Relaxed structures from a DFT study of the Ga vacancy at the Ga core of the perfect 60° dislocation in GaAs (F-43m)

They can include metastable forms and reference structures, such as a clean host or a free molecule. Learned potentials proposed many of the starting structures, and made any amorphous part.

The defect in the dipole's cell (As288Ga287, net moment 1 μB), relaxed in r2SCAN:
575
Lattice="18.9511 -19.7375 -0.8986 22.6495 19.7375 0.508 0 0 16.0337" pbc="T T T"
As 24.858 -0.406 -0.211
Ga 27.107 0.502 -0.178
As 23.027 -3.695 0.011
Ga 18.335 -2.884 -0.003
Ga 25.332 -2.837 0.017
Ga 23.187 -6.157 0.139
As 16.098 -3.761 0.085
As 20.641 -16.86 0.21
Ga 23.023 -16.024 0.207
As 23.188 -13.556 0.236
As 25.606 -10.268 0.229
Ga 20.93 -9.446 0.221
As 20.88 -6.985 0.162
As 27.956 -6.908 0.204
Ga 16.261 -6.203 0.222
As 30.323 -3.428 0.188
Ga 16.12 -16.033 0.27
As 16.272 -13.58 0.326
Ga 25.552 -12.762 0.252
Ga 18.579 -12.738 0.265
As 18.624 -10.283 0.266
Ga 27.951 -9.431 0.271
Ga 30.293 -5.984 0.274
Ga 14.051 -9.5 0.385
As 14.003 -7.074 0.389
Ga 11.643 -3.024 0.416
As 11.136 -0.649 0.384
As 11.762 -10.322 0.51
Ga 32.831 -2.788 0.493
Ga 9.47 -6.376 0.621
As 7.158 -7.057 0.726
As 9.468 -3.992 0.745
As 40.418 -0.439 0.666
As 33.451 -0.342 0.684
Ga 35.909 0.451 0.691
As 36.45 2.873 0.839
Ga 5.165 -2.862 0.876
Ga 1.193 0.441 1.049
Ga 32.021 3.861 0.953
Ga 34.403 7 0.955
As 5.702 -0.444 1.073
Ga 8.13 0.325 1.068
As 8.818 2.74 1.138
As 32.086 6.278 1.056
As 29.883 2.754 1.161
As 11.312 6.001 1.25
Ga 27.563 7.063 1.247
Ga 29.808 10.272 1.165
Ga 11.355 3.448 1.265
Ga 13.648 6.921 1.326
As 13.653 9.444 1.274
As 27.518 9.486 1.262
Ga 15.998 10.267 1.347
Ga 25.328 13.582 1.341
Ga 25.454 3.736 1.411
As 18.402 6.149 1.407
As 25.309 6.185 1.353
Ga 20.708 6.978 1.403
As 20.665 9.44 1.376
Ga 22.97 10.278 1.351
As 23.023 12.735 1.38
As 16.06 12.756 1.352
Ga 18.419 13.552 1.397
As 25.498 16.035 1.42
As 14.445 -0.548 1.545
As 16.25 2.831 1.462
As 23.212 2.862 1.507
Ga 18.553 3.682 1.492
As 18.614 16.018 1.458
Ga 20.989 16.86 1.466
Ga 16.675 0.382 1.667
Ga 23.629 0.422 1.739
As 21.369 -0.437 1.752
As 28.583 -0.081 1.769
As 19.523 -3.714 2.023
Ga 21.8 -2.875 1.983
As 26.649 -3.571 2.055
Ga 14.93 -2.934 2.071
Ga 28.994 -2.584 2.099
Ga 19.537 -16.019 2.223
Ga 22.043 -12.725 2.24
As 22.101 -10.255 2.227
Ga 24.434 -9.431 2.223
As 17.42 -7.013 2.226
As 24.409 -6.944 2.158
Ga 19.7 -6.168 2.157
Ga 26.741 -6.079 2.182
As 17.196 -16.882 2.26
As 19.711 -13.559 2.262
Ga 15.178 -12.726 2.343
As 29.115 -10.315 2.292
Ga 17.481 -9.458 2.274
As 31.471 -6.886 2.305
As 15.194 -10.294 2.374
Ga 12.865 -6.274 2.411
As 12.748 -3.86 2.398
Ga 10.628 -9.536 2.537
Ga 33.849 -6.13 2.451
As 34.003 -3.642 2.502
As 10.608 -7.136 2.596
Ga 36.439 -2.87 2.567
As 36.954 -0.435 2.688
Ga 39.347 0.424 2.677
Ga 6.07 -6.213 2.754
Ga 8.458 -3.099 2.791
Ga 32.978 0.796 2.75
As 6.155 -3.781 2.855
Ga 35.46 3.806 2.86
As 35.53 6.221 2.943
As 2.265 -0.418 3.046
As 33.127 3.161 2.978
As 9.045 -0.731 3.094
Ga 4.645 0.434 3.075
As 5.201 2.862 3.107
Ga 7.651 3.62 3.137
Ga 28.797 3.799 3.08
Ga 30.973 7.085 3.077
As 30.957 9.492 3.142
As 7.757 6.113 3.161
As 28.718 6.234 3.207
Ga 10.137 6.891 3.233
As 12.665 2.702 3.308
As 24.108 9.453 3.348
Ga 12.485 10.319 3.257
Ga 26.39 10.298 3.28
As 26.422 12.735 3.329
Ga 13.145 0.23 3.427
As 26.593 2.921 3.429
Ga 14.986 3.633 3.423
As 14.875 6.12 3.354
As 21.879 6.158 3.413
Ga 17.203 6.962 3.398
Ga 24.158 7.003 3.359
As 17.176 9.441 3.361
Ga 19.505 10.259 3.38
As 19.568 12.726 3.397
Ga 21.897 13.56 3.394
Ga 24.428 16.885 3.44
As 19.765 2.857 3.522
Ga 22.04 3.702 3.493
As 22.091 16.019 3.459
Ga 27.124 0.507 3.626
As 17.9 -0.446 3.72
Ga 20.162 0.41 3.714
As 24.874 -0.409 3.766
As 23.028 -3.694 4.016
Ga 18.337 -2.88 4.005
Ga 25.336 -2.843 4.013
Ga 23.188 -6.157 4.145
As 16.101 -3.755 4.093
As 20.641 -16.861 4.218
Ga 23.023 -16.024 4.214
As 23.188 -13.556 4.243
As 25.607 -10.268 4.237
Ga 20.929 -9.446 4.228
As 20.88 -6.984 4.168
As 27.958 -6.906 4.21
Ga 16.266 -6.195 4.231
As 30.327 -3.422 4.183
Ga 16.117 -16.032 4.275
As 16.27 -13.579 4.334
Ga 25.553 -12.761 4.258
Ga 18.578 -12.738 4.273
As 18.623 -10.282 4.273
Ga 27.952 -9.43 4.275
Ga 30.297 -5.981 4.274
Ga 14.064 -9.482 4.395
As 14.01 -7.06 4.398
Ga 11.643 -3.025 4.424
As 11.137 -0.65 4.392
As 11.779 -10.291 4.52
Ga 32.833 -2.777 4.493
Ga 9.47 -6.378 4.628
As 7.158 -7.061 4.731
As 40.419 -0.439 4.67
Ga 35.918 0.454 4.712
As 9.468 -3.994 4.752
As 33.455 -0.342 4.779
As 36.445 2.874 4.846
Ga 5.166 -2.862 4.885
Ga 34.435 7.042 4.975
As 5.703 -0.444 5.081
Ga 8.13 0.326 5.076
Ga 1.193 0.44 5.055
As 8.819 2.741 5.146
Ga 32.097 3.971 5.069
As 32.122 6.359 5.067
As 29.874 3.106 5.154
Ga 27.569 7.039 5.227
Ga 29.809 10.266 5.168
Ga 11.355 3.449 5.274
As 11.312 6.002 5.258
Ga 13.648 6.921 5.334
As 13.653 9.444 5.282
As 27.523 9.468 5.257
Ga 25.328 13.583 5.349
Ga 25.446 3.744 5.42
As 18.402 6.15 5.416
As 25.309 6.187 5.362
Ga 20.709 6.979 5.412
As 20.665 9.441 5.385
Ga 15.998 10.267 5.356
Ga 22.97 10.277 5.359
As 23.023 12.735 5.388
As 16.059 12.757 5.361
Ga 18.419 13.551 5.404
As 25.499 16.036 5.428
As 16.251 2.833 5.471
As 23.21 2.862 5.514
Ga 18.554 3.684 5.5
As 18.614 16.018 5.464
Ga 20.989 16.86 5.473
As 14.445 -0.546 5.553
Ga 16.675 0.384 5.676
Ga 23.646 0.427 5.725
As 21.382 -0.435 5.752
As 28.269 -0.356 5.768
As 19.525 -3.713 6.03
Ga 21.802 -2.875 5.99
As 26.61 -3.648 6.065
Ga 14.932 -2.931 6.08
Ga 28.955 -2.752 6.13
Ga 30.243 0.918 6.098
Ga 19.532 -16.021 6.229
Ga 22.037 -12.731 6.248
As 22.092 -10.266 6.235
Ga 24.423 -9.447 6.231
As 17.423 -7.012 6.234
As 24.39 -6.971 6.166
Ga 19.702 -6.167 6.165
Ga 26.716 -6.126 6.192
As 17.192 -16.882 6.266
As 19.706 -13.563 6.269
As 29.114 -10.314 6.299
Ga 17.483 -9.457 6.283
As 31.471 -6.883 6.312
Ga 15.179 -12.727 6.355
As 15.198 -10.294 6.383
Ga 12.868 -6.267 6.42
As 12.749 -3.854 6.408
Ga 10.634 -9.523 6.549
Ga 33.848 -6.125 6.46
As 34.002 -3.638 6.508
As 10.611 -7.125 6.606
Ga 36.438 -2.872 6.573
As 36.962 -0.439 6.699
Ga 39.348 0.422 6.682
Ga 6.072 -6.215 6.76
Ga 8.459 -3.099 6.799
Ga 32.533 0.751 6.836
As 6.156 -3.782 6.862
Ga 35.461 3.795 6.88
As 33.172 3.09 7.01
As 35.536 6.215 6.955
As 9.046 -0.731 7.102
As 2.264 -0.419 7.053
Ga 4.644 0.434 7.083
As 5.201 2.862 7.114
Ga 7.65 3.62 7.145
Ga 30.987 7.114 7.1
Ga 28.751 3.904 7.18
As 7.757 6.113 7.168
As 28.71 6.309 7.236
Ga 10.136 6.892 7.24
As 30.96 9.515 7.155
As 12.665 2.703 7.317
Ga 12.484 10.321 7.264
Ga 26.395 10.29 7.279
As 26.425 12.73 7.332
Ga 13.146 0.232 7.436
As 26.59 2.91 7.434
Ga 14.987 3.634 7.432
As 14.875 6.121 7.363
As 21.88 6.158 7.421
Ga 17.204 6.963 7.406
Ga 24.159 7.005 7.37
As 17.176 9.441 7.369
As 24.109 9.453 7.356
Ga 19.505 10.26 7.389
As 19.567 12.727 7.405
Ga 21.897 13.561 7.402
Ga 24.428 16.885 7.448
As 19.765 2.857 7.53
Ga 22.039 3.701 7.503
As 22.091 16.02 7.467
As 17.906 -0.446 7.725
Ga 20.169 0.411 7.717
Ga 27.045 0.493 7.726
As 24.824 -0.432 7.788
As 23.018 -3.706 8.026
Ga 18.339 -2.879 8.013
Ga 25.324 -2.866 8.025
As 16.102 -3.754 8.101
As 20.639 -16.861 8.225
Ga 23.021 -16.026 8.222
As 25.604 -10.273 8.246
Ga 20.927 -9.451 8.238
As 20.874 -6.99 8.178
As 27.956 -6.917 8.22
Ga 16.268 -6.194 8.239
Ga 23.181 -6.169 8.155
As 30.333 -3.435 8.206
Ga 16.12 -16.035 8.287
As 16.273 -13.582 8.344
As 23.186 -13.558 8.252
Ga 25.551 -12.765 8.267
Ga 18.577 -12.74 8.282
As 18.622 -10.285 8.282
Ga 27.951 -9.437 8.285
Ga 30.297 -5.99 8.288
Ga 14.067 -9.48 8.403
As 14.012 -7.059 8.406
Ga 11.643 -3.021 8.434
As 11.136 -0.646 8.401
As 11.783 -10.289 8.529
Ga 32.864 -2.746 8.51
Ga 9.471 -6.372 8.639
As 7.159 -7.053 8.742
As 40.419 -0.439 8.678
Ga 35.907 0.445 8.715
As 9.469 -3.99 8.762
As 33.504 -0.326 8.757
Ga 5.166 -2.863 8.892
As 36.458 2.866 8.859
Ga 32.124 3.973 9.041
Ga 34.437 7.043 8.982
As 5.701 -0.445 9.089
Ga 8.129 0.325 9.084
Ga 1.192 0.44 9.062
As 32.125 6.36 9.081
As 8.818 2.74 9.155
As 29.891 3.111 9.172
Ga 29.809 10.277 9.182
Ga 11.354 3.449 9.282
As 11.311 6.002 9.266
Ga 13.648 6.922 9.343
Ga 27.555 7.073 9.259
As 13.653 9.445 9.29
As 27.518 9.492 9.275
Ga 25.445 3.736 9.434
As 18.403 6.15 9.424
As 25.309 6.183 9.371
Ga 20.709 6.979 9.421
As 20.666 9.441 9.393
Ga 15.998 10.268 9.364
Ga 22.971 10.278 9.368
As 23.024 12.735 9.397
As 16.059 12.757 9.368
Ga 18.419 13.553 9.412
Ga 25.331 13.578 9.355
As 25.499 16.033 9.436
As 16.252 2.833 9.48
As 23.208 2.859 9.524
Ga 18.555 3.683 9.51
As 18.613 16.019 9.471
Ga 20.989 16.861 9.48
As 14.449 -0.545 9.561
Ga 16.68 0.385 9.684
As 21.366 -0.441 9.767
As 28.268 -0.355 9.796
Ga 23.622 0.42 9.751
As 19.521 -3.716 10.04
Ga 21.797 -2.881 10.001
As 26.603 -3.654 10.078
Ga 14.933 -2.93 10.088
Ga 28.946 -2.763 10.136
Ga 30.263 0.903 10.083
Ga 19.535 -16.023 10.239
As 22.091 -10.267 10.244
Ga 24.422 -9.451 10.24
As 17.421 -7.014 10.243
As 24.388 -6.975 10.176
Ga 19.699 -6.17 10.174
Ga 26.715 -6.133 10.2
As 17.198 -16.884 10.276
As 19.707 -13.564 10.279
Ga 22.037 -12.733 10.257
As 29.114 -10.317 10.309
Ga 17.482 -9.459 10.292
As 31.472 -6.888 10.323
Ga 15.177 -12.729 10.363
As 15.198 -10.296 10.391
Ga 12.869 -6.266 10.429
As 12.75 -3.854 10.416
Ga 33.849 -6.127 10.468
As 34.011 -3.643 10.518
Ga 10.635 -9.523 10.556
As 10.612 -7.125 10.615
Ga 36.445 -2.867 10.584
As 36.971 -0.437 10.702
Ga 39.349 0.42 10.693
Ga 6.071 -6.213 10.772
Ga 8.458 -3.099 10.809
Ga 32.564 0.726 10.801
As 6.155 -3.781 10.873
Ga 35.454 3.789 10.881
As 33.166 3.082 11.003
As 35.536 6.21 10.962
As 9.045 -0.73 11.112
As 2.261 -0.419 11.062
Ga 4.642 0.433 11.092
As 5.199 2.861 11.123
Ga 30.988 7.113 11.111
Ga 7.649 3.619 11.153
Ga 28.755 3.901 11.204
As 7.756 6.111 11.177
As 28.71 6.309 11.245
Ga 10.136 6.89 11.249
As 30.961 9.515 11.164
As 12.665 2.703 11.325
Ga 12.484 10.319 11.274
Ga 26.391 10.296 11.3
As 26.423 12.734 11.347
Ga 13.147 0.231 11.443
As 26.592 2.911 11.447
Ga 14.986 3.634 11.44
As 14.875 6.121 11.371
As 21.879 6.157 11.43
Ga 17.203 6.963 11.414
Ga 24.158 7.003 11.379
As 17.175 9.442 11.377
As 24.108 9.453 11.365
Ga 19.505 10.261 11.397
As 19.567 12.728 11.414
Ga 21.896 13.562 11.411
As 19.767 2.856 11.54
Ga 22.042 3.7 11.516
As 22.09 16.021 11.476
Ga 24.427 16.884 11.455
As 17.904 -0.446 11.738
Ga 20.166 0.41 11.735
As 24.824 -0.431 11.801
Ga 27.046 0.497 11.76
As 23.017 -3.706 12.036
Ga 18.338 -2.88 12.023
Ga 25.323 -2.866 12.04
As 16.101 -3.755 12.111
As 20.64 -16.862 12.236
Ga 23.022 -16.026 12.232
Ga 20.926 -9.451 12.247
As 20.874 -6.991 12.187
As 27.955 -6.917 12.23
Ga 16.268 -6.195 12.248
Ga 23.18 -6.169 12.164
As 30.332 -3.433 12.21
Ga 16.119 -16.036 12.292
As 23.187 -13.559 12.261
Ga 25.551 -12.765 12.276
Ga 18.576 -12.741 12.291
As 18.621 -10.286 12.292
As 25.605 -10.273 12.255
Ga 27.951 -9.436 12.295
Ga 30.296 -5.989 12.296
As 16.271 -13.583 12.352
Ga 14.066 -9.482 12.41
As 14.011 -7.06 12.415
Ga 11.643 -3.023 12.442
As 11.137 -0.647 12.408
As 11.782 -10.291 12.537
Ga 32.865 -2.747 12.511
Ga 9.471 -6.375 12.647
As 40.417 -0.438 12.691
Ga 35.907 0.44 12.713
As 7.158 -7.057 12.752
As 9.468 -3.992 12.77
As 33.507 -0.331 12.751
Ga 5.165 -2.862 12.902
As 36.458 2.862 12.861
Ga 32.117 3.963 13.031
Ga 34.434 7.041 12.985
As 5.701 -0.444 13.098
Ga 8.128 0.326 13.093
Ga 1.191 0.44 13.074
As 32.125 6.354 13.089
As 8.817 2.74 13.163
As 29.876 3.143 13.208
Ga 29.808 10.271 13.192
Ga 11.354 3.448 13.29
As 11.311 6.002 13.275
Ga 27.559 7.053 13.277
As 13.653 9.445 13.3
As 27.52 9.479 13.289
As 18.402 6.149 13.432
As 25.306 6.184 13.379
Ga 13.648 6.922 13.352
Ga 20.709 6.978 13.43
As 20.665 9.441 13.401
Ga 15.998 10.268 13.373
Ga 22.969 10.278 13.377
As 23.023 12.735 13.405
As 16.059 12.757 13.378
Ga 18.419 13.554 13.422
Ga 25.328 13.583 13.366
As 25.497 16.036 13.445
As 16.25 2.832 13.488
As 23.216 2.861 13.535
Ga 18.553 3.683 13.518
Ga 25.455 3.74 13.455
As 18.613 16.02 13.484
Ga 20.989 16.861 13.492
As 14.445 -0.547 13.57
Ga 16.675 0.383 13.693
As 21.378 -0.436 13.781
As 28.255 -0.343 13.827
Ga 23.641 0.426 13.774
As 19.523 -3.714 14.049
Ga 21.8 -2.876 14.012
As 26.607 -3.645 14.089
Ga 14.931 -2.933 14.097
Ga 28.949 -2.745 14.137
Ga 30.235 0.931 14.1
Ga 19.533 -16.022 14.248
Ga 24.423 -9.447 14.248
As 24.39 -6.971 14.185
Ga 19.7 -6.169 14.184
Ga 26.715 -6.124 14.208
As 17.194 -16.883 14.285
As 19.707 -13.564 14.287
Ga 22.038 -12.732 14.265
As 22.092 -10.266 14.253
As 29.114 -10.314 14.319
Ga 17.482 -9.459 14.301
As 17.421 -7.014 14.252
As 31.471 -6.883 14.333
Ga 15.176 -12.729 14.371
As 15.196 -10.297 14.4
Ga 12.867 -6.27 14.437
As 12.748 -3.857 14.425
Ga 33.849 -6.126 14.477
As 34.005 -3.639 14.528
Ga 10.632 -9.529 14.564
As 10.61 -7.13 14.624
Ga 36.439 -2.87 14.596
As 36.957 -0.437 14.712
Ga 39.345 0.422 14.706
Ga 6.07 -6.214 14.78
Ga 8.457 -3.1 14.817
Ga 32.539 0.74 14.759
As 6.155 -3.781 14.88
Ga 35.46 3.791 14.881
As 33.175 3.072 14.99
As 35.533 6.209 14.967
As 9.045 -0.732 15.119
As 2.263 -0.418 15.072
Ga 4.643 0.434 15.101
As 5.201 2.863 15.133
Ga 30.98 7.103 15.119
Ga 7.65 3.62 15.163
As 7.757 6.113 15.187
As 30.96 9.506 15.174
As 12.664 2.702 15.333
Ga 28.811 3.869 15.327
As 28.711 6.289 15.267
Ga 10.136 6.892 15.259
Ga 12.484 10.322 15.283
Ga 26.391 10.296 15.306
Ga 14.986 3.633 15.448
As 14.875 6.12 15.379
As 21.879 6.156 15.438
Ga 17.203 6.962 15.423
Ga 24.159 7.003 15.389
As 17.176 9.44 15.386
As 24.107 9.453 15.373
Ga 19.505 10.26 15.405
As 19.567 12.727 15.423
As 26.422 12.734 15.354
Ga 21.896 13.561 15.419
Ga 13.145 0.23 15.452
As 19.764 2.855 15.547
As 26.61 2.911 15.452
Ga 22.04 3.699 15.522
As 22.091 16.02 15.485
Ga 24.427 16.885 15.466
As 17.9 -0.449 15.745
Ga 20.162 0.409 15.74
